First-principles data

According to r2SCAN meta-GGA, cubic AlTa3N4 (Pm-3m, No. 221) has a redness a* less yellowness b* of -4.9.
At the r2SCAN meta-GGA level, tetragonal ZrCuGeAs (P4/nmm, No. 129) shows a redness a* less yellowness b* of -5.3.
According to r2SCAN+rVV10, orthorhombic Y4ZnTe3 (Cmmm, No. 65) has a redness a* less yellowness b* of 3.5.
According to r2SCAN meta-GGA, Ca2Cu3Ga6 (P-62m) has a redness a* less yellowness b* of -4.5.